Computed values

## MoO2(C2H4)Cl adsorbed on Mo(110)
rev-vdW-DF2 results
nearest-neighbor distance from adsorbate Mo to surface Mo: 2.45 Å
d_min(C–Mo), adsorbate C to surface Mo: 2.23 Å
d_min(H–Mo), adsorbate H to surface Mo: 2.06 Å
d_min(Cl–Mo), adsorbate Cl to surface Mo: 2.60 Å
d_min(O–Mo), adsorbate O to surface Mo: 2.11 Å
d_Mo–C of the adsorbed species: 2.32 Å

## Mo/N-terminated β-Mo₂N(001) with adsorbed MoO(HCl)(NH₂)Cl₃
rev-vdW-DF2 results
remark: some starts fell apart, so it may be short-lived
nearest-neighbor distance from adsorbate Mo to surface Mo: 2.66 Å
d_min(Cl–Mo), adsorbate Cl to surface Mo: 2.49 Å
d_min(O–Mo), adsorbate O to surface Mo: 1.99 Å
d_max(Mo-Cl) within the adsorbate: 2.84 Å
d_Cl–H of the adsorbed species: 1.31 Å
d_Mo–N of the adsorbed species: 1.94 Å